Simulation summary

compound; symmetry; case; functional; remark; result
Ag3Al; C2/c; (001) surface, 9.4 Å film; DFT (r2SCAN); -; "average distance from each atom to its closest neighbor 2.790 Å; film thickness (nucleus to nucleus) 7.333 Å; minimum atomic pair distance r_min 2.763 Å"
PtCu6Zn; P4/mmm; neutral Cu-site vacancy (site 1 of 2), 32-atom supercell, referenced to the pure elements; BEEF-vdW; doubtful: it includes the strain energy of another functional's geometry; formation energy 0.73 eV
Pt3Ag7; -; (110) thin film, ~9 Å slab cut parallel to {111} of the cubic parent structure, with Cu occupying the outermost Ag sites; hybrid DFT (HSE06); -; work function φ 4.80 eV
Y4AuGaO; P21/m; -; hybrid DFT (HSE06); -; DOS within ~0.4 eV of EF 0.220 states/eV per atom